{"formula": "triclinic CuNi8F24", "sg": "P1", "xc": "r²SCAN", "maximum local magnetic moment [μ_B]": 1.50, "magnetic polarization J [T]": 0.29, "lowest energy among non-FM spin configurations, referenced to FM [meV per magnetic atom]": -3}